r²SCAN gives a complex of a missing arsenic atom and carbon incorporated on the arsenic sublattice (v_As–C_As) in AlAs (charge +2) (remark: such values missed their lab check; one k-point can split like atoms by about 0.3 eV) an initial-state ΔBE(As 3d) vs. defect-free crystal (single atom at r = 3.4 Å from defect center) of 0.73 eV, a mean initial-state As 3d binding energy shift of 2 atoms at 4.4 Å from the defect centre, relative to the pristine crystal of 0.37 eV, a mean initial-state As 3d binding energy shift of 4 atoms at 5.2 Å from the defect centre, relative to the pristine crystal of 0.29 eV, a mean initial-state As 3d binding energy shift of 3 atoms at 5.4 Å from the defect centre, relative to the pristine crystal of 0.79 eV, an initial-state ΔBE(As 3d) vs. defect-free crystal (single atom at r = 5.9 Å from defect center) of 0.25 eV and an initial-state ΔBE(As 3d) vs. defect-free crystal (single atom at r = 6.1 Å from defect center) of 0.80 eV.